Calculated properties

Calculations on P segregant at the Ta-terminated Cu(111)/WC-type TaN(0001) coincidence interface (0.66 nm² of interface per solute atom, surface cell ratio 4:3, relative rotation 30°, residual TaN strain -0.6% / -0.6%) with DFT-PBEsol (remark: the same calculation in r2SCAN missed its lab check; an idealized interface, with no sites tried inside the TaN; the conductor would break within itself first) yield a Rice-Wang change in the work of separation per solute atom (negative if embrittling) (solute on the Cu fracture surface) of -0.15 eV.
Calculations on interstitial N at the coincidence interface of Al3Sc(111) with Ti(0001) (one solute atom per 0.87 nm², matched at 1:4 surface cells, rotated by 0°, Ti strained by -1.6% and -1.6%) with RPBE (remark: the same calculation in r2SCAN missed its lab check; an idealized interface, with no sites tried inside the Ti; a lower, rearranged form isn't counted; the conductor would break within itself first) yield a Rice-Wang change in the work of separation per solute atom (negative if embrittling) (solute on the Al3Sc fracture surface) of 0.80 eV.
With DFT-r2SCAN, we obtain for interstitial F at the metastable form of the coincidence interface of C54 TiSi2(001) with N-terminated wurtzite AlN(000-1) (one solute atom per 0.79 nm², matched at 4:9 surface cells, rotated by 0.1°, AlN strained by 2.5% and 1.9%, with a the shortest axis and c the longest) (remark: this method missed its lab check; an idealized interface, with no sites tried inside the AlN; the clean interface may be only metastable; a lower, rearranged form on a fracture surface isn't counted; the conductor would break within itself first) a Rice-Wang change in the work of separation per solute atom (negative if embrittling) (solute on the TiSi2 fracture surface) of -0.95 eV and a change in the work of separation per area (solute on the TiSi2 fracture surface) of -0.19 J/m².
Calculations on Re at the Σ5 (001) twist boundary in body-centred cubic Mo (one solute per 0.99 nm² of boundary area) with RPBE (remark: only its sign in r2SCAN was checked against measurements) yield a Rice-Wang change in the work of separation per solute atom (negative if embrittling) (solute at its most stable site on either fracture surface) of 0.29 eV.